DFT-r2SCAN gives TlCl in Cmcm a density of 6.48 g/cm³ and a cohesive energy of 2.87 eV/atom. In the lab, TlCl (Pm-3m) shows a density of 7.02 g/cm³ and a cohesive energy of 2.6 eV per atom.

DFT-r2SCAN gives Fe3Sc2Ga3S12 in P63 a density of 3.24 g/cm³ and a cohesive energy of 4.29 eV/atom.